Computed values

| formula | symmetry | system | theory | remark | result |
|---|---|---|---|---|---|
| α-quartz SiO2 | No. 154 | magnesium-on-silicon substitution paired with interstitial copper, charge +2, spin 3/2, about C1 symmetry, nucleus: Cu with 3 O at 1.85 to 1.94 Å, part of the defect, 3.95 Å from the atom with the most spin | HSE06 | transition-metal guests' couplings missed their lab check; much of the isotropic part may be the PAW potential's error; the orbital term is left out, and may be large | principal ⁶³Cu hyperfine value (smallest in size) -6.51 MHz; principal ⁶³Cu hyperfine value (middle in size) 84.0 MHz; principal ⁶³Cu hyperfine value (largest in size) -241 MHz; core-polarization part of the isotropic ⁶³Cu hyperfine coupling -76.7 MHz |
| fluorinated (-111)-oriented surface of monoclinic-phase HfO2 with fluorine at 18.3 atoms per square nanometre | - | one impact of a neutral 25 eV Xe atom, incident along the normal, aimed at a point 0.1 Å from the highest Hf atom, on a line that passes 0.54 Å from F 1.8 Å above the top and 0.10 Å from Hf at the top, slab at 0 K, at the moment of the greatest force on the projectile | PBEsol on r2SCAN geometries | not checked against measurements; one trajectory, not a mean | potential energy (relative to the slab at rest and the projectile far away) 12.16 eV |